GGA-PBEsol gives AgBaCuSe$_2$ (space group Cmme) a harmonic mean of the directional hole effective masses of 0.464 m_0. GGA-PBEsol predicts that Ag$_2$CdS$_3$SiTe (space group Cm) (ε$_{biax}$ = +2.4% in the (001) plane) has a harmonic mean of the directional hole effective masses of 0.715 m_0, an energy difference ΔE with respect to the unstrained lattice of 4.039 meV/atom and a ⟨σ$_∥$⟩ (tension positive) of 1.167 GPa. HSE06+D3(BJ) predicts that Cl$_{10}$H$_6$Pb$_4$Si$_4$ (space group P$\bar{1}$) (-1.2% [100] uniaxial strain) (remark: doubtful) has a harmonic mean of the directional hole effective masses of 5.110 m_0. r2SCAN+D3(BJ) predicts that C$_2$ClNO (space group P$\bar{1}$) (at a pressure of 1 GPa) (remark: doubtful) has a harmonic mean of the directional hole effective masses of 3.919 m_0. r2SCAN meta-GGA gives Mg2ZrTiO6 (space group R3) (+1.2% biaxial strain in the (11-20) plane) a harmonic mean of the directional hole effective masses of 1.982 m_0, an energy difference ΔE with respect to the unstrained lattice of 2.676 meV/atom and a ⟨σ$_∥$⟩ (tension positive) of 3.540 GPa. WC gives AgH$_6$MnNa (space group F$\bar{4}$3m) (remark: doubtful) a harmonic mean of the directional hole effective masses of 0.569 m_0. MVS predicts that N$_9$Sb (space group R$\bar{3}$) (remark: doubtful) has a harmonic mean of the directional hole effective masses of 1.658 m_0. r2SCAN meta-GGA predicts that GaInO$_6$Sc$_2$ (space group R3) (+0.75% [11$\bar{2}$0] uniaxial strain) (remark: doubtful) has a harmonic mean of the directional hole effective masses of 2.043 m_0. mBJ predicts that hexagonal diamond Si ([0001]–[1$\bar{1}$00] shear strain: +1.5%) has a harmonic mean of the directional hole effective masses of 0.306 m_0. In experiments on unstrained Si (phase not stated), the hole mass is 0.56 m_e (4.2 K). GGA-PBEsol gives Cd$_2$Mg$_3$O$_8$Zn$_3$ (space group Cm) (at a pressure of 12 GPa) (remark: doubtful) a harmonic mean of the directional hole effective masses of 0.842 m_0. r2SCAN meta-GGA gives K$_2$Rb$_2$SiSnZn$_2$ (space group Amm2) a harmonic mean of the directional hole effective masses of 1.110 m_0. r2SCAN+D3(BJ) gives Sn2H2Cl4 (space group P21/c) (remark: doubtful) a harmonic mean of the directional hole effective masses of 2.463 m_0. GGA-PBEsol predicts that GaTaO4 (space group P1) (remark: doubtful) has a harmonic mean of the directional hole effective masses of 8.756 m_0. r2SCAN meta-GGA predicts that Br$_2$Ca$_3$ClP (space group P4/mmm) has a harmonic mean of the directional hole effective masses of 0.462 m_0. GGA-PBEsol gives BaPdO3 (space group P63mc) (remark: doubtful) a harmonic mean of the directional hole effective masses of 3.161 m_0. N12 predicts that AlMgNbOs (space group F$\bar{4}$3m) (remark: doubtful) has a harmonic mean of the directional hole effective masses of 0.515 m_0.